Simulation summary

1. orthorhombic YNiO3 perovskite(001), 5.1-Å-thick slab: HSE06 CBM depth below vacuum 5.37 eV